DFT results

1. rhombohedral Ag₃BiS₃ [R3c]: r²SCAN nearest-neighbour bond length d(Ag–S) 2.46 angstrom, nearest-neighbour bond length d(Bi–S) 2.59 angstrom
2. LaPtCuGe2 [P4/nmm]: r²SCAN nearest-neighbour bond length d(Cu–Ge) 2.51 angstrom, nearest-neighbour bond length d(Pt–Ge) 2.51 angstrom, nearest-neighbour bond length d(La–Cu) 3.28 angstrom